{"formula": "4H-SiC", "case": "B_C–Ge_Si, 4H polytype, charge 0, spin 1/2, on the hexagonal site of Si and the quasi-cubic site of C, about C1 symmetry, nucleus: Si with 3 C at 1.87 to 1.90 Å and 1 B at 1.98 Å, 1.98 Å from the atom with the most spin", "xc": "r2SCAN on HSE06 geometries", "net unpaired spin inside the atomic Voronoi polyhedron [electrons]": 0.075}